Simulation summary

* (010)-oriented orthorhombic TiPdSi2 surface (Pmc21, No. 26), 4.8 Å film: DFT-PBEsol surface formation energy 1.44 J m-2
* (11-20)-oriented rhombohedral La2FeAlO6 surface (R-3, No. 148), 11.1 Å film: DFT-PBE (remark: not the ground state) E_vac − E_VBM 4.85 eV
* Heusler MnNi2Ge (Fm-3m): DFT-PBEsol electronic density of states near the Fermi level (within about 0.2 eV) 0.660 states/eV per atom, mean carrier speed at the Fermi energy 4.048 10⁵ m/s, spin polarization near the Fermi level -25.38 %, maximum site-projected spin moment 3.247 μ_B
* rhombohedral GeSiCSn (R3m, No. 160), P substitutional on C (PC), 1 in 7: PET-OMAD-S (machine-learned potential) substitution energy -1.21 eV
* tetragonal RuAl2 (P4/mmm, No. 123), neutral Ru self-interstitial (Ru_i), 24-atom cell: DFT-PBEsol electronic density of states near the Fermi level (within about 0.4 eV) 0.406 states/eV per atom
* monoclinic Li5PCl2 (P2/m, No. 10), neutral Li vacancy (VLi) (site 3 of 5), 32-atom cell: DFT-PBE average outward displacement of the defect's nearest neighbors -0.149 Å, maximum host-atom displacement 1.232 Å
* In, (001) film, about 11 Å thick, with Sn for the outermost In: DFT (LDA) work function 4.33 eV
* tetragonal aluminum phosphate (I-4, No. 82): DFT-PBEsol direction-averaged hole mass mh (harmonic mean) 4.889 m0
* (11-20)-oriented hexagonal ZrTi2C surface (P63/mmc, No. 194), 4.5 Å film: PW91 work function 2.78 eV
* Ag2CuSn (Pmn21): PW91 electronic density of states near the Fermi level (within about 0.2 eV) 0.258 states/eV per atom
* monoclinic Li2CrO3 (Cc, No. 9): DFT (r2SCAN) electronic density of states near the Fermi level (within about 0.4 eV) 0.349 states/eV per atom, spin polarization near the Fermi level 100 %, maximum site-projected spin moment 1.793 μ_B
* orthorhombic Fe3Ni (Cmmm, No. 65): optB86b-vdW magnetic moment 1.91 Bohr magnetons per atom
* trigonal Cd2Hg4S3Te3 (P3m1, No. 156), Bi substitutional on S (BiS) (next to 3 Cd and 1 Hg), 1 in 9: MACE-MPA-0 (machine-learned potential) substitution energy 1.24 eV
* Sc2InAl3N6 (P31m), (10-10) surface, 9.8 Å film: DFT-PBEsol calculated Eg (direct) 2.128 eV
* orthorhombic InGaAsN (Pmc21, No. 26): DFT-PBEsol calculated bandgap 0.00 eV
* YLuSc2O6 (R3): WC calculated bandgap 4.33 eV